- C-type Sc$_2$O$_3$, substitutional Zr on the Sc site, Sc site with 6 O ligands, mean bond length 2.12 Å, net spin moment 1 μB when the charge is 0 and 0 μB when it is -1: HISS + one-dimensional multiphonon theory with HSE06 coupling (remark: one charge is never the lowest (negative U); such values missed their lab check badly, and real capture can be far faster) direct multiphonon capture cross-section at 300 K (electron capture at charge 0) 1e-15 cm²
- non-crystalline In–Ga–Zn oxide with [In]:[Ga]:[Zn] = 3:2:1, O atom (neighbours Ga at 1.88 Å (which has 4 O), Ga at 1.88 Å (4 O), Ga at 2.05 Å (5 O)), defect-free, melt-quenched sample 3: HSE06 ΔSCF on r2SCAN geometries (remark: not checked against measurements; a learned potential made the glass) core-level O 1s binding-energy shift (relative to its element's mean in the defect-free film) 0.40 eV
- β-Si$_3$N$_4$(0001) (6.0 OH/nm², 6.0 NH/nm²) after uptake of 5.3 HCl/nm², removal of one surface atom as NH3(g), 1.50 nm^2 surface supercell: rev-vdW-DF2//r2SCAN+rVV10 (remark: not checked against measurements; a rebuilt layer, which a real surface needn't reach; an upper bound; the starting surface has a lower form) removal energy (at the easiest site found, with any ligands taken from the surface) 1.92 eV
- hexagonal Ti$_2$AlN (space group P6$_3$/mmc), MAX phase, [10$\bar{1}$0] uniaxial tension, transverse stresses relaxed: r²SCAN true tensile stress (at 1% tensile strain) 2.96 GPa, true tensile stress (at 2.5% tensile strain) 7.10 GPa, true tensile stress (at 5% tensile strain) 13.0 GPa, true tensile stress (at 7.5% tensile strain) 17.5 GPa, true tensile stress (at 10% tensile strain) 20.7 GPa, true tensile stress (at 12.5% tensile strain) 22.9 GPa
- non-crystalline In–Ga–Zn oxide with [In]:[Ga]:[Zn] = 1:1:2, O atom (bonded to 3 In and 1 Zn; 3.07 Å from the defect) at interstitial H (charge -1; as H on metal; nearest metals Zn at 1.7 Å, Ga at 1.7 Å, Zn at 2.6 Å, Ga at 3.2 Å and In at 3.3 Å): r²SCAN (remark: not checked against measurements; a learned potential made the glass; usually not the lowest form at this charge; includes a lasting rearrangement of the glass; without the cell's charged background, about 0.2 eV higher per unit of positive charge; with the core hole its sign may differ) initial-state O 1s binding-energy shift (relative to its element's mean in the defect-free film) -0.05 eV, initial-state O 1s binding-energy shift (relative to the same atom without the defect) 0.19 eV
- reaction HfNF* + H* → HfN* + HF* on Hf/N-terminated HfN(100): optB88-vdW//rev-vdW-DF2 (remark: the same calculation in rev-vdW-DF2 missed its lab check; freeing the products takes more than this barrier; a lower minimum lies just before the saddle; only an estimate, as no saddle converged; a reactant or product has no intact minimum) activation barrier from the separately adsorbed reactants 2.88 eV
- reaction SiHCl3* → SiHCl2* + Cl* on Si-terminated PtSi(011) (axes b < a < c) precovered with 3.8 CH3 per nm², cell cross-section 1.58 nm^2: harmonic transition-state theory on RPBE//rev-vdW-DF2 (remark: the saddle is mainly another motion than the bond's breaking; the reactant is unbound in this method, so this means little) log10 of the forward rate constant in s⁻¹ (200 °C) 3.9, log10 of the forward rate constant in s⁻¹ (300 °C) 5.3, log10 of the forward rate constant in s⁻¹ (400 °C) 6.3
- O migration along the Σ9 (221)[1$\bar{1}$0] symmetrical tilt grain boundary in fcc Cu: PBEsol (remark: the same calculation in r2SCAN missed its lab check) activation energy including any defect formation (along [1-10]) 0.13 eV, activation energy including any defect formation (along [11-4]) 1.09 eV, activation energy in the easiest direction minus the bulk's -0.45 eV, activation energy in the easiest direction minus the bulk's, plus the segregation energy -1.43 eV
- heavily doped CdTe (F-43m) with 1.56% substitution of Te by N ([N] = 2.3×10²⁰ cm⁻³), periodic doping, neutral charge state, lattice vectors held at pristine r2SCAN+rVV10 values, SOC off: LAK on r2SCAN geometries (remark: not checked against measurements) shift of the valence band edge on doping (aligned at the host's cores) 0.003 eV, spectral weight kept by the valence band edge 97 %, share of the valence band edge on N 1.4 %, shift of the conduction band edge on doping (aligned at the host's cores) -0.133 eV, spectral weight kept by the conduction band edge 88 %, share of the conduction band edge on N 2.0 %
- unsupported (101) nanosheet comprising 8 cationic layers of orthorhombic Pca21-HfO$_2$, polar along c, each face carrying 2 H$_2$O per 36 Å² cell, with 1 H⁺ fewer on the positive face and 1 more on the negative face: PBEsol on r2SCAN+rVV10 geometries (remark: not checked against measurements; the bare film is only metastable) energy change from the bare film (per cell, taking up H2O, negative if favorable) -8.081 eV
- V_N–F pair near the Si$_3$N$_4$/Al$_{0.25}$Ga$_{0.75}$N heterointerface on the polar faces, 1.4 Å into Al$_{0.25}$Ga$_{0.75}$N from its metal-face (0001) plane, which forms interface 1 with Si$_3$N$_4$: r²SCAN (remark: one site in one model; not checked against measurements) binding energy (positive if bound) relative to interstitial F 6.0 Å into the Al0.25Ga0.75N (Fermi level at the VBM of Al0.25Ga0.75N) 6.16 eV, binding energy (positive if bound) relative to interstitial F 6.0 Å into the Al0.25Ga0.75N (Fermi level at mid-gap of Al0.25Ga0.75N) 3.43 eV, binding energy (positive if bound) relative to interstitial F 6.0 Å into the Al0.25Ga0.75N (Fermi level at the CBM of Al0.25Ga0.75N) 1.60 eV
- α-Al$_2$O$_3$, W at an interstitial site, charge +2, spin 1, about S6 symmetry, nucleus: Al with 6 O at 1.81 to 2.00 Å, 2.89 Å from the atom with the most spin, mean of 6 alike: DD-PBE0 on HSE06 geometries (remark: the isotropic part lacks core polarization) isotropic ²⁷Al hyperfine coupling a 4.42 MHz, axial ²⁷Al hyperfine coupling b (A∥ = a + 2b) 0.69 MHz
- 2H-WS2 (P63/mmc) with V on 3.12% of the W sites (5.7×10²⁰ cm⁻³), bulk layered crystal, periodic array of neutral dopants, at the undoped r2SCAN+rVV10 lattice, no spin-orbit coupling: LAK on r2SCAN+rVV10 geometries (remark: not checked against measurements) dopant scattering potential for holes (rms matrix element times cell volume, between states 0.57 Å⁻¹ apart and 0.52 eV from the band edge) 96 eV Å³
- hydrogen-occupied oxygen vacancy (one H) in a-In-Hf-Zn-O, metal atomic ratio In:Hf:Zn = 3:1:2, site-averaged: r²SCAN (remark: a learned potential made the glass; not checked against measurements) reaction energy per H of filling the vacancy from H2 gas (negative if favourable) (charge 0 when empty and +1 when filled, Fermi level at the conduction band minimum) -0.56 eV, reaction energy per H of filling the vacancy from H2 gas (negative if favourable) (charge +2 when empty and +1 when filled, Fermi level at the conduction band minimum) -0.27 eV
- Pt(111) (clean surface), O atom (bonded to C, and to Pt of the surface; accepting an H bond from O) of intact adsorbed hexafluoroacetylacetone (enol), surface coverage 0.94 nm⁻²: r2SCAN ΔSCF on r2SCAN+rVV10 geometries (remark: not checked against measurements) core-level O 1s binding-energy shift (relative to O bonded to C in gaseous Hhfac, after adding the adsorbate-free surface's work function) -2.90 eV, initial-state part of the O 1s shift (relative to O bonded to C in gaseous Hhfac, after adding the adsorbate-free surface's work function) 0.28 eV, final-state (screening) part of the O 1s shift (relative to O bonded to C in gaseous Hhfac, after adding the adsorbate-free surface's work function) -3.18 eV
- reaction Al(CH3CH(CH2)CH3)3* → Al(CH3CH(CH2)CH3)2* + CH3CH(CH2)CH3* on Al-terminated RuAl(100) precovered with 1.9 CH3CH(CH2)CH3 per nm², cell cross-section 1.61 nm^2: RPBE//rev-vdW-DF2 (remark: any barrier to entering the layer is left out) energy of the transition state relative to the gas-phase reactant 1.73 eV
- triclinic ordered GeSe$_{0.25}$S$_{0.75}$ (space group P$\bar{1}$), Cr at an interstitial site, ordered alloy: r2SCAN+rVV10 distance from the Cr atom to its nearest neighbour, S (charge +3) 2.35 Å, distance from the Cr atom to its nearest neighbour, S (charge +2) 2.34 Å, distance from the Cr atom to its nearest neighbour, S (charge +1) 2.39 Å, distance from the Cr atom to its nearest neighbour, S (charge 0) 2.27 Å, distance from the Cr atom to its nearest neighbour, S (charge -1) 2.28 Å
- amorphous indium gallium oxide with an atomic In:Ga ratio of 1:1, Ga atom (with a share of the trapped electrons; neighbours O at 1.91, 1.95 and 2.02 Å; nearest metal In at 2.67 Å; 4.46 Å from the defect) at interstitial H (charge -1; as a hydroxyl; nearest metals Ga at 2.3 Å, Ga at 2.5 Å, In at 2.5 Å, In at 3.2 Å and In at 3.2 Å): LAK ΔSCF on r2SCAN geometries (remark: not checked against measurements; a learned potential made the glass; metals trap two of the electrons, and in HSE06 such forms are almost never as stable as charge +1; includes a lasting rearrangement of the glass; without the cell's charged background, about 0.2 eV higher per unit of positive charge) core-level Ga 2p binding-energy shift (relative to its element's mean in the defect-free film) -0.47 eV
- reaction HCOOH* → HCO* + OH* on Ir(211) precovered with 1.6 hfac per nm², 1.82 nm² cell, hfac: hexafluoroacetylacetonate: harmonic transition-state theory on rev-vdW-DF2 (remark: this method missed its lab check on clean surfaces' barriers; the barrier may be too high, as the path starts above the reactants' lowest state) log10 of the forward rate constant in s⁻¹ (200 °C) 2.0, log10 of the forward rate constant in s⁻¹ (300 °C) 3.7, log10 of the forward rate constant in s⁻¹ (400 °C) 4.9, log10 of the backward rate constant in s⁻¹ (300 °C, per site at unit coverages) -1.0
- unmodified silver (111), ordered monolayer of the amine C10H6F17N (R-NH2 → RNH2*, R = 1H,1H,2H,2H-perfluorodecyl): BEEF-vdW on rev-vdW-DF2 geometries (remark: not checked against measurements; a small difference, which magnifies errors) reaction energy per added molecule (on going from 2.32 to 2.78 per nm², negative if favourable) -0.9 eV, reaction energy per added molecule (on going from 2.78 to 3.47 per nm², negative if favourable) -1.6 eV
- aqueous-phase scission of the silicon–nitrogen bond in SiF$_3$-NHBH$_2$ (a molecular model for SiBN) by the HF$_2$⁻ ion, with 3 extra explicit water molecules and 1 M etchant, via an associative route: r2SCAN-D4/SMD//B3LYP-D4 (remark: this method missed its lab check; the change with temperature is unreliable; ωB97M-V's Si-N barriers are far below those from measured etch rates) log10 of the Eyring rate per bond in s⁻¹ (80 °C, 1 mol/L of etchant) 5.8
- amorphous indium gallium oxide with an atomic In:Ga ratio of 1:5, O atom (bonded to 2 In and 1 Ga; 3.63 Å from the defect) at an O vacancy (charge 0; the missing O was bonded to 1 In and 2 Ga; nearest metals Ga at 1.3 Å, Ga at 1.4 Å, In at 2.6 Å, Ga at 3.3 Å and In at 3.7 Å): LAK on r2SCAN geometries (remark: such values missed their lab check; a learned potential made the glass) quadrupole coupling C_Q of ¹⁷O 5.16 MHz
- GaN(0001) with 75 % Cl coverage relative to top-layer Ga, ligand transfer Cl* + Hacac → acac* + HCl, which hands acac to a top Ga atom (originally bonded to 3 N and 2 Cl), 1.05 nm^2 surface supercell: RPBE//r2SCAN+rVV10 (remark: r2SCAN+rVV10 missed its lab check on barriers; a higher saddle may lie on the way; includes a rearrangement after desorption; other bonds change too; the polar slab has an unscreened field) overall barrier (largest rise from any state to a later one, desorption included) 2.89 eV
- cubic Mo (space group Im$\bar{3}$m), (100) cleavage with Zn replacing Mo atoms at the fracture plane, zinc sheet concentration 2.52/nm², equivalent to 1 in every 4 primitive planar cells, neutral supercell, split at an interlayer distance of 1.58 Å: r²SCAN (remark: this method missed its lab check; r2SCAN probably overstates the clean faces' magnetism) change in the relaxed work of separation per Zn atom (its segregation energy from the crystal to the new surface, negative if it embrittles) -1.93 eV, relative change in the relaxed work of separation (from the pure crystal's) -11.4 %
- an O vacancy with added 2 H near the interface of amorphous HfO2 on amorphous SiO2 (model 2), 0.3 Å into the amorphous HfO2 from interface 1: HSE06 (remark: one site in one model; a metastable level; includes a wider rearrangement of the stack; its depth differs with its charge; this method missed its lab check) transition level above valence band of amorphous HfO2 (+2/+1) 4.76 eV
- F-terminated Si(100)-(2×1) (one F per dimer atom), N atom (in C9H17N2Zr; bonded to 2 C and Zr; one of 2 alike) of reacted ZrCp(NMe2)3 (split into C9H17FN2Zr (with F from the slab, on F) and C2H6N (on Si)), surface coverage 0.85 nm⁻²: r2SCAN ΔSCF on r2SCAN+rVV10 geometries (remark: its lab check passed, but had no case like this; other products may be lower) core-level N 1s binding energy (from the vacuum level of the adsorbate-free surface, calibrated to one measured line) 403.19 eV
- zinc-blende CdS (space group F$\bar{4}$3m), substitutional Pt on the Cd site: HSE06 (remark: spin-orbit coupling matters here, and is left out; less sure for a partly filled d or f shell) transition level above valence band (+1/0) 0.84 eV, transition level below conduction band (+1/0) 1.26 eV, transition level above valence band (0/-1) 1.74 eV, transition level below conduction band (0/-1) 0.37 eV
- amorphous Ga-Zn oxide (Ga:Zn = 1:1), Ga atom (bonded to 4 O; 2.02 Å from the defect) at an O vacancy holding one H (charge +1; as H on metal; the missing O was bonded to 2 Ga and 1 Zn; nearest metals Ga at 1.6 Å, Ga at 2.0 Å, Zn at 2.5 Å, Zn at 3.1 Å and Zn at 3.3 Å): HSE06 on r2SCAN geometries (remark: such values missed their lab check; a learned potential made the glass) quadrupole coupling C_Q of ⁷¹Ga 33.4 MHz
- Rh(cyclo[CH$_2$CHCHCHCHCH])(EtCp)* on Rh(100): rev-vdW-DF2 (remark: an adsorbate's ring lies on the surface, and has nearly left its metal; some starts fell apart, so it may be short-lived) net Bader charge on the adsorbate -0.43 e, work function change on adsorption (one adsorbate per 1.82 nm²) -1.04 eV, highest harmonic wavenumber of the adsorbate 3107 cm-1
- amorphous indium zinc oxide with an atomic In:Zn ratio of 2:1, Zn atom (bonded to 5 O; 2.44 Å from the defect) at interstitial H (charge +1; as a hydroxyl; nearest metals Zn at 2.4 Å, Zn at 2.5 Å, Zn at 2.5 Å, In at 2.8 Å and Zn at 2.9 Å): r²SCAN (remark: such values missed their lab check; a learned potential made the glass) quadrupole coupling C_Q of ⁶⁷Zn 18.9 MHz, field-gradient asymmetry η 0.74
- Si2CN4 (space group Aea2), Nb on Si's site: r2SCAN with HSE06 band edges (remark: the carriers may be the host's own; a charge may not be stable; a further charge may be stable; this method missed its lab check) lowest stable charge -2 e
- β-Ga2O3 (space group C2/m), F on O's site next to Li on Ga's site, charge 0, spin 1/2, on the Ga site with 4 O at a mean 1.84 Å and the O site with 3 Ga at a mean 1.91 Å, about C1 symmetry, nucleus: F with 1 Li at 1.93 Å and 2 Ga at 2.02 to 2.03 Å, part of the defect, 3.01 Å from the atom with the most spin: HSE06 net spin on the atom (in its Voronoi cell) 0.001 electrons, net p spin on the atom (in its PAW sphere) 0.001 electrons